DFT results

Formula; Symmetry; Theory; Mean atomic volume [Å3/atom]
rhombohedral Li2PNbS6; R3, No. 146; GGA-PBE; 22.3